Q: What does r2SCAN meta-GGA give for Sr2Pd4In5 (Fmmm)?
A: The enthalpy of formation is -0.58 eV/atom.

Task: estimate the r²SCAN+rVV10 shifted to the HSE06 gap result for ordered CsMg0.5Cd0.5Bi (P-4m2, #115).
Answer: calculated onset energy in excess of the band gap Eg 0.13 eV, direct absorption onset at α = 10 μm⁻¹ 1.83 eV, direct-transition absorption coefficient α(589 nm) 19 per μm and theoretical maximum power conversion efficiency of a 0.5 μm thick solar cell from direct absorption 9.5 %

Task: estimate the r2SCAN meta-GGA result for RaZrN2 (radium zirconium nitride) (P4/nmm, #129).
Answer: per-atom electron population of the occupied Zr(4d) states 2.3, occupied Zr 4d band center relative to the valence band maximum -2.64 eV, per-atom electron population of the occupied N(2p) states 4.4 and occupied N 2p band center relative to the valence band maximum -1.84 eV

Task: estimate the r²SCAN shifted to the HSE06 gap result for intermetallic YNbNi2Sn2 (Pmn2_1, #31).
Answer: calculated onset energy in excess of the band gap Eg 0.40 eV, direct absorption onset at α = 10 μm⁻¹ 1.16 eV, direct-transition absorption coefficient α(589 nm) 62 per μm and theoretical maximum power conversion efficiency of a 0.5 μm thick solar cell from direct absorption 11.6 %